First-principles data

Q: What does hybrid DFT (HSE06) give for the (11-20) face of CdGaSbSe [R3m] (6.5-Å-thick slab)?
A: The electron affinity (EA) is 4.0 eV.